Calculated properties

W (tungsten) [No. 229], vacancy-assisted diffusion of substitutional magnesium on tungsten sites, path: the lowest for long-range travel by RPBE (remark: the same calculation in PBEsol missed its lab check) → volume of migration, defined as +∂Em/∂p 0.8 Å^3, strain derivative of the migration barrier for biaxial strain in the (110) plane (tensile positive), minimum over orientations -85 meV/%, maximum ∂Em/∂ε_biax over orientations, (110) plane, tensile strain positive 55 meV/%, minimum strain derivative of the migration barrier over orientations, uniaxial stress along [100] (tensile strain positive) -9 meV/%, maximum strain derivative of the migration barrier over orientations, uniaxial stress along [100] (tensile strain positive) -2 meV/%
bcc tantalum metal, vacancy-assisted diffusion of substitutional silicon on tantalum sites, path: the lowest for long-range travel by r²SCAN (remark: a rival form or path lies close; the same calculation in PBEsol missed its lab check) → volume of migration, defined as +∂Em/∂p 0.4 Å^3, strain derivative of the migration barrier for biaxial strain in the (110) plane (tensile positive), minimum over orientations -46 meV/%, maximum ∂Em/∂ε_biax over orientations, (110) plane, tensile strain positive 42 meV/%, minimum strain derivative of the migration barrier over orientations, uniaxial stress along [100] (tensile strain positive) -6 meV/%, maximum strain derivative of the migration barrier over orientations, uniaxial stress along [100] (tensile strain positive) 8 meV/%
monoclinic zirconium oxide, gallium interstitial migration, path: the lowest for long-range travel within one plane, charge +3 by r²SCAN (remark: a rival form or path lies close; not checked against measurements) → volume of migration, defined as +∂Em/∂p 3.5 Å^3, strain derivative of the migration barrier for biaxial strain in the (001) plane (tensile positive) -98 meV/%, strain sensitivity of the diffusion (migration) barrier, ∂Em/∂ε, uniaxial stress along [100], tension positive 50 meV/%
rhombohedral perovskite lanthanum aluminum oxide, hydrogen interstitial migration, path: the lowest for long-range travel within one plane, charge -1 by HSE (remark: rough, as the host's stress is far from linear; a rival form or path lies close; not checked against measurements) → volume of migration, defined as +∂Em/∂p 6.2 Å^3, strain derivative of the migration barrier for biaxial strain in the (001) plane (tensile positive) -290 meV/%, minimum strain derivative of the migration barrier over orientations, uniaxial stress along [100] (tensile strain positive) -148 meV/%, maximum strain derivative of the migration barrier over orientations, uniaxial stress along [100] (tensile strain positive) 56 meV/%
4H-SiC [P63mc], O migration by the vacancy mechanism, path: the lowest for long-range travel within one plane, on C's site, paired with a vacancy of C, charge 0 by r²SCAN (remark: a rival form or path lies close; not checked against measurements) → volume of migration, defined as +∂Em/∂p 2.2 Å^3, strain derivative of the migration barrier for biaxial strain in the (001) plane (tensile positive) -121 meV/%, minimum strain derivative of the migration barrier over orientations, uniaxial stress along [100] (tensile strain positive) -159 meV/%, maximum strain derivative of the migration barrier over orientations, uniaxial stress along [100] (tensile strain positive) 16 meV/%
CuAu-I ordered InGaAs2 [P-4m2], Ag migration by the interstitial mechanism, an ordered alloy, path: the lowest for long-range travel, charge +1 by HSE (remark: a rival form or path lies close; not checked against measurements) → volume of migration, defined as +∂Em/∂p 3.4 Å^3, strain derivative of the migration barrier for biaxial strain in the (001) plane (tensile positive) -13 meV/%, minimum strain derivative of the migration barrier over orientations, for tensile strain under uniaxial stress along [100] of the tetragonal cell -25 meV/%, maximum strain derivative of the migration barrier over orientations, for tensile strain under uniaxial stress along [100] of the tetragonal cell 12 meV/%
C-type scandium(III) oxide, vacancy-assisted diffusion of substitutional chlorine on oxygen sites, path: the lowest for long-range travel, charge +3 by r²SCAN (remark: a rival form or path lies close; not checked against measurements) → volume of migration, defined as +∂Em/∂p 3.7 Å^3, strain derivative of the migration barrier for biaxial strain in the (001) plane (tensile positive), minimum over orientations -183 meV/%, maximum ∂Em/∂ε_biax over orientations, (001) plane, tensile strain positive 45 meV/%, minimum strain derivative of the migration barrier over orientations, uniaxial stress along [110] (tensile strain positive) -176 meV/%, maximum strain derivative of the migration barrier over orientations, uniaxial stress along [110] (tensile strain positive) 37 meV/%
HfZrO4 [Pc], Zn migration by the interstitial mechanism, an ordered alloy, path: the lowest for long-range travel along one line, charge 0 by GGA-PBEsol (remark: a rival form or path lies close; not checked against measurements) → volume of migration, defined as +∂Em/∂p 3.6 Å^3, strain derivative of the migration barrier for biaxial strain in the (001) plane (tensile positive) -143 meV/%, strain sensitivity of the diffusion (migration) barrier, ∂Em/∂ε, uniaxial stress along [100], tension positive -103 meV/%
diamond-cubic germanium [No. 227], sodium interstitial migration, path: the lowest for long-range travel, charge +1 by r²SCAN (remark: this method missed its lab check) → volume of migration, defined as +∂Em/∂p 4.6 Å^3, strain derivative of the migration barrier for biaxial strain in the (001) plane (tensile positive) -27 meV/%, minimum strain derivative of the migration barrier over orientations, uniaxial stress along [110] (tensile strain positive) -43 meV/%, maximum strain derivative of the migration barrier over orientations, uniaxial stress along [110] (tensile strain positive) 17 meV/%
polar orthorhombic hafnium dioxide [No. 29], indium interstitial migration, path: the lowest for long-range travel along one line, charge +1 by GGA-PBEsol (remark: a rival form or path lies close; not checked against measurements) → volume of migration, defined as +∂Em/∂p 4.8 Å^3, strain derivative of the migration barrier for biaxial strain in the (001) plane (tensile positive) -222 meV/%, strain sensitivity of the diffusion (migration) barrier, ∂Em/∂ε, uniaxial stress along [100], tension positive -165 meV/%
MgO (magnesia) [No. 225], sodium interstitial migration, path: the lowest for long-range travel, charge +1 by GGA-PBEsol (remark: a rival form or path lies close; not checked against measurements) → volume of migration, defined as +∂Em/∂p 2.0 Å^3, strain derivative of the migration barrier for biaxial strain in the (001) plane (tensile positive), minimum over orientations -311 meV/%, maximum ∂Em/∂ε_biax over orientations, (001) plane, tensile strain positive 115 meV/%, minimum strain derivative of the migration barrier over orientations, uniaxial stress along [110] (tensile strain positive) -162 meV/%, maximum strain derivative of the migration barrier over orientations, uniaxial stress along [110] (tensile strain positive) 54 meV/%
C54 titanium disilicide, vacancy-assisted diffusion of substitutional chromium on titanium sites, path: the lowest for long-range travel along one line by RPBE (remark: a rival form or path lies close; not checked against measurements) → volume of migration, defined as +∂Em/∂p 9.8 Å^3, strain derivative of the migration barrier for biaxial strain in the (001) plane (tensile positive) -129 meV/%, strain sensitivity of the diffusion (migration) barrier, ∂Em/∂ε, uniaxial stress along [100], tension positive -53 meV/%
Cu (copper) [No. 225], vacancy-assisted diffusion of substitutional magnesium on copper sites, path: the lowest for long-range travel by GGA-PBEsol (remark: this method missed its lab check) → volume of migration, defined as +∂Em/∂p 1.5 Å^3, strain derivative of the migration barrier for biaxial strain in the (111) plane (tensile positive), minimum over orientations -25 meV/%, maximum ∂Em/∂ε_biax over orientations, (111) plane, tensile strain positive -15 meV/%, minimum strain derivative of the migration barrier over orientations, uniaxial stress along [100] (tensile strain positive) -66 meV/%, maximum strain derivative of the migration barrier over orientations, uniaxial stress along [100] (tensile strain positive) 41 meV/%
fcc metallic rhodium, vacancy-assisted diffusion of substitutional platinum on rhodium sites, path: the lowest for long-range travel by r²SCAN (remark: a rival form or path lies close; the same calculation in PBEsol missed its lab check) → volume of migration, defined as +∂Em/∂p 3.0 Å^3, strain derivative of the migration barrier for biaxial strain in the (111) plane (tensile positive), minimum over orientations -94 meV/%, maximum ∂Em/∂ε_biax over orientations, (111) plane, tensile strain positive -60 meV/%, minimum strain derivative of the migration barrier over orientations, uniaxial stress along [100] (tensile strain positive) -132 meV/%, maximum strain derivative of the migration barrier over orientations, uniaxial stress along [100] (tensile strain positive) 35 meV/%
alpha-quartz silicon dioxide, arsenic interstitial migration, path: the lowest for long-range travel along one line, charge -1 by HSE (remark: a rival form or path lies close; depends on the cell's size; not checked against measurements) → volume of migration, defined as +∂Em/∂p 1.7 Å^3, strain derivative of the migration barrier for biaxial strain in the (001) plane (tensile positive) -45 meV/%, minimum strain derivative of the migration barrier over orientations, uniaxial stress along [100] (tensile strain positive) -115 meV/%, maximum strain derivative of the migration barrier over orientations, uniaxial stress along [100] (tensile strain positive) 27 meV/%
B4 zinc(II) oxide, vacancy-assisted diffusion of substitutional calcium on zinc sites, path: the lowest for long-range travel within one plane, charge -2 by GGA-PBEsol (remark: a rival form or path lies close; not checked against measurements) → volume of migration, defined as +∂Em/∂p 1.1 Å^3, strain derivative of the migration barrier for biaxial strain in the (001) plane (tensile positive) 108 meV/%, minimum strain derivative of the migration barrier over orientations, uniaxial stress along [100] (tensile strain positive) 23 meV/%, maximum strain derivative of the migration barrier over orientations, uniaxial stress along [100] (tensile strain positive) 38 meV/%
body-centered cubic molybdenum, vacancy-assisted diffusion of substitutional tin on molybdenum sites, path: the lowest for long-range travel by GGA-PBEsol (remark: this method missed its lab check) → volume of migration, defined as +∂Em/∂p 0.2 Å^3, strain derivative of the migration barrier for biaxial strain in the (110) plane (tensile positive), minimum over orientations -54 meV/%, maximum ∂Em/∂ε_biax over orientations, (110) plane, tensile strain positive 65 meV/%, minimum strain derivative of the migration barrier over orientations, uniaxial stress along [100] (tensile strain positive) -8 meV/%, maximum strain derivative of the migration barrier over orientations, uniaxial stress along [100] (tensile strain positive) 11 meV/%
fcc aluminum, vacancy-assisted diffusion of substitutional vanadium on aluminum sites, path: the lowest for long-range travel by r²SCAN (remark: the same calculation in PBEsol missed its lab check) → volume of migration, defined as +∂Em/∂p 4.7 Å^3, strain derivative of the migration barrier for biaxial strain in the (111) plane (tensile positive), minimum over orientations -48 meV/%, maximum ∂Em/∂ε_biax over orientations, (111) plane, tensile strain positive -16 meV/%, minimum strain derivative of the migration barrier over orientations, uniaxial stress along [100] (tensile strain positive) -79 meV/%, maximum strain derivative of the migration barrier over orientations, uniaxial stress along [100] (tensile strain positive) 26 meV/%
α-Al2O3 [R-3c], Ru migration by the interstitial mechanism, path: the lowest for long-range travel within one plane, charge +1 by HSE (remark: a rival form or path lies close; not checked against measurements) → volume of migration, defined as +∂Em/∂p 4.1 Å^3
3C-elemental silver, vacancy-assisted diffusion of substitutional copper on silver sites, path: the lowest for long-range travel by r²SCAN (remark: a rival form or path lies close; the same calculation in PBEsol missed its lab check) → volume of migration, defined as +∂Em/∂p 3.3 Å^3, strain derivative of the migration barrier for biaxial strain in the (111) plane (tensile positive), minimum over orientations -34 meV/%, maximum ∂Em/∂ε_biax over orientations, (111) plane, tensile strain positive -13 meV/%, minimum strain derivative of the migration barrier over orientations, uniaxial stress along [100] (tensile strain positive) -40 meV/%, maximum strain derivative of the migration barrier over orientations, uniaxial stress along [100] (tensile strain positive) 15 meV/%
zinc-blende SiGe [F-43m], K migration by the interstitial mechanism, an ordered alloy, path: the lowest for long-range travel, charge +1 by GGA-PBEsol (remark: a rival form or path lies close; not checked against measurements) → volume of migration, defined as +∂Em/∂p 3.2 Å^3, strain derivative of the migration barrier for biaxial strain in the (001) plane (tensile positive) -20 meV/%, minimum strain derivative of the migration barrier over orientations, uniaxial stress along [110] (tensile strain positive) -73 meV/%, maximum strain derivative of the migration barrier over orientations, uniaxial stress along [110] (tensile strain positive) 54 meV/%
silicon-I, tungsten interstitial migration, path: the lowest for long-range travel, charge 0 by r²SCAN (remark: a change of spin could lower the barrier; this method missed its lab check) → volume of migration, defined as +∂Em/∂p 16.2 Å^3, strain derivative of the migration barrier for biaxial strain in the (001) plane (tensile positive), minimum over orientations -137 meV/%, maximum ∂Em/∂ε_biax over orientations, (001) plane, tensile strain positive -99 meV/%, minimum strain derivative of the migration barrier over orientations, uniaxial stress along [110] (tensile strain positive) -80 meV/%, maximum strain derivative of the migration barrier over orientations, uniaxial stress along [110] (tensile strain positive) -12 meV/%
C (carbon) [No. 227], magnesium interstitial migration, path: the lowest for long-range travel, charge +2 by HSE (remark: the same calculation in r2SCAN missed its lab check) → volume of migration, defined as +∂Em/∂p 1.3 Å^3, strain derivative of the migration barrier for biaxial strain in the (001) plane (tensile positive) -66 meV/%, minimum strain derivative of the migration barrier over orientations, uniaxial stress along [110] (tensile strain positive) -174 meV/%, maximum strain derivative of the migration barrier over orientations, uniaxial stress along [110] (tensile strain positive) 109 meV/%
face-centered cubic iridium, vacancy-mediated iridium self-diffusion, path: a nearest-neighbour hop by GGA-PBEsol (remark: this method missed its lab check) → volume of migration, defined as +∂Em/∂p 3.3 Å^3, strain derivative of the migration barrier for biaxial strain in the (111) plane (tensile positive), minimum over orientations -154 meV/%, maximum ∂Em/∂ε_biax over orientations, (111) plane, tensile strain positive -83 meV/%, minimum strain derivative of the migration barrier over orientations, uniaxial stress along [100] (tensile strain positive) -194 meV/%, maximum strain derivative of the migration barrier over orientations, uniaxial stress along [100] (tensile strain positive) 45 meV/%